Simulation summary

crystal & symmetry & functional & result \\
\hline
C14H19NO5 & P1 & r2SCAN+rVV10 & nearest-neighbour H–O distance 1.01 Å; nearest-neighbour C–H distance 1.08 Å; nearest-neighbour C–O distance 1.21 Å; C–C nearest-neighbor distance 1.36 Å; nearest-neighbour C–N distance 1.36 Å \\
Nb3W2Mo2 & P-1 & r2SCAN & W–W nearest-neighbor distance 2.70 Å; nearest-neighbour W–Mo distance 2.73 Å; nearest-neighbour Nb–Mo distance 2.74 Å \\
Pb2CdUO8 & Cmmm & r2SCAN & nearest-neighbour U–O distance 2.03 Å; nearest-neighbour Pb–O distance 2.14 Å; nearest-neighbour Cd–O distance 2.23 Å \\
C9H10AgNO2 & P21 & r2SCAN+rVV10 & nearest-neighbour N–H distance 1.02 Å; nearest-neighbour C–H distance 1.08 Å; nearest-neighbour C–O distance 1.25 Å; C–C nearest-neighbor distance 1.39 Å; nearest-neighbour Ag–N distance 2.13 Å \\
Zn2MnCl6 & C2/c & r2SCAN+U+rVV10 & nearest-neighbour Zn–Cl distance 2.24 Å; nearest-neighbour Mn–Cl distance 2.44 Å \\
Hg2TeO5 & Pna21 & r2SCAN & nearest-neighbour Te–O distance 1.89 Å; nearest-neighbour Hg–O distance 2.05 Å \\
Rb4Au2BiP & Amm2 & r2SCAN+rVV10 & nearest-neighbour Au–P distance 2.38 Å; nearest-neighbour Au–Bi distance 2.75 Å; Rb–Rb nearest-neighbor distance 3.46 Å; nearest-neighbour Rb–P distance 3.55 Å \\
Nb3V3Rh2 & R32 & r2SCAN & nearest-neighbour Nb–V distance 2.48 Å; nearest-neighbour V–Rh distance 2.73 Å \\
SrCu4AsP2 & P4/mmm & r2SCAN & P–P nearest-neighbor distance 2.34 Å; nearest-neighbour Cu–P distance 2.39 Å; nearest-neighbour Cu–As distance 2.48 Å; nearest-neighbour Sr–P distance 3.14 Å \\
RhZr6Br15 & Im-3m & r2SCAN+rVV10 & nearest-neighbour Rh–Zr distance 2.57 Å; nearest-neighbour Zr–Br distance 2.69 Å \\
AgBiMo2O8 & I-4m2 & r2SCAN & nearest-neighbour Mo–O distance 1.77 Å; nearest-neighbour Bi–O distance 2.37 Å; nearest-neighbour Ag–O distance 2.42 Å \\
Cs2MgCdP2 & P-4m2 & r2SCAN+rVV10 & nearest-neighbour Cd–P distance 2.68 Å; nearest-neighbour Mg–P distance 2.68 Å; nearest-neighbour Cs–P distance 3.55 Å \\
KCaCu2Cl6 & P-1 & r2SCAN+U+rVV10 & nearest-neighbour Cu–Cl distance 2.19 Å; nearest-neighbour Ca–Cl distance 2.71 Å; nearest-neighbour K–Cl distance 3.04 Å \\
Na3Dy2BiTe6 & C2/m & r2SCAN+rVV10 & nearest-neighbour Dy–Te distance 3.08 Å; nearest-neighbour Bi–Te distance 3.12 Å; nearest-neighbour Na–Te distance 3.19 Å \\
ZrNiPdSn & F-43m & r2SCAN & nearest-neighbour Ni–Sn distance 2.79 Å; nearest-neighbour Zr–Ni distance 2.79 Å; nearest-neighbour Zr–Pd distance 2.79 Å \\
Sr2CaRh4Sb3 & P-4m2 & r2SCAN & nearest-neighbour Rh–Sb distance 2.58 Å; nearest-neighbour Ca–Rh distance 2.76 Å; nearest-neighbour Sr–Rh distance 3.40 Å \\
RbBa2PuO6 & P21/c & r2SCAN+U & nearest-neighbour Pu–O distance 1.99 Å; nearest-neighbour Ba–O distance 2.64 Å; nearest-neighbour Rb–O distance 2.71 Å \\
BiCrSe2 & R-3m & r2SCAN+rVV10 & nearest-neighbour Cr–Se distance 2.51 Å; nearest-neighbour Bi–Se distance 2.90 Å \\
LaY5Au4 & P4/mmm & r2SCAN & nearest-neighbour Y–Au distance 3.04 Å; La–La nearest-neighbor distance 3.59 Å \\
C17H16Cl2FePdS2 & P-1 & r2SCAN+rVV10 & nearest-neighbour C–H distance 1.08 Å; C–C nearest-neighbor distance 1.39 Å; nearest-neighbour C–S distance 1.76 Å; nearest-neighbour Fe–C distance 2.01 Å; nearest-neighbour Pd–S distance 2.30 Å; nearest-neighbour Pd–Cl distance 2.31 Å \\
C6H7Br2NO & P21/c & r2SCAN+rVV10 & nearest-neighbour H–O distance 0.98 Å; nearest-neighbour C–H distance 1.08 Å; nearest-neighbour C–N distance 1.15 Å; C–C nearest-neighbor distance 1.48 Å; nearest-neighbour C–Br distance 1.93 Å \\
Zr3Ni8In & R3m & r2SCAN & Ni–Ni nearest-neighbor distance 2.41 Å; nearest-neighbour Zr–Ni distance 2.78 Å; nearest-neighbour Ni–In distance 2.83 Å \\
TeSe & Fm-3m & r2SCAN+rVV10 & nearest-neighbour Te–Se distance 2.99 Å \\
Li3TaO4 & I4/mmm & r2SCAN & nearest-neighbour Ta–O distance 1.92 Å; nearest-neighbour Li–O distance 2.04 Å \\
C13H13N3O2 & P21 & r2SCAN+rVV10 & nearest-neighbour H–N distance 1.02 Å; nearest-neighbour C–H distance 1.08 Å; nearest-neighbour C–O distance 1.26 Å; nearest-neighbour C–N distance 1.32 Å; C–C nearest-neighbor distance 1.39 Å \\
LiNd2RhO6 & P21/c & r2SCAN & nearest-neighbour Rh–O distance 1.93 Å; nearest-neighbour Li–O distance 2.02 Å; nearest-neighbour Nd–O distance 2.36 Å \\
Ag7S2F2 & C2/m & r2SCAN & nearest-neighbour Ag–F distance 2.31 Å; nearest-neighbour Ag–S distance 2.36 Å \\
KAc2US6 & R3 & r2SCAN+rVV10 & nearest-neighbour U–S distance 2.62 Å; nearest-neighbour Ac–S distance 2.92 Å; nearest-neighbour K–S distance 3.00 Å \\
C14H8F16I2N2 & P-1 & r2SCAN+rVV10 & nearest-neighbour C–H distance 1.09 Å; nearest-neighbour C–N distance 1.15 Å; nearest-neighbour C–F distance 1.34 Å; nearest-neighbour C–I distance 2.17 Å \\
Zr2TiZn3 & P4/mmm & r2SCAN & nearest-neighbour Ti–Zn distance 2.71 Å; nearest-neighbour Zr–Zn distance 2.86 Å \\
LaPd2GeP & I4mm & r2SCAN & nearest-neighbour Ge–P distance 2.40 Å; nearest-neighbour Pd–P distance 2.50 Å; nearest-neighbour La–P distance 3.24 Å \\
Na2HAsO4 & P21 & r2SCAN & nearest-neighbour H–O distance 1.03 Å; nearest-neighbour As–O distance 1.66 Å; nearest-neighbour Na–O distance 2.28 Å \\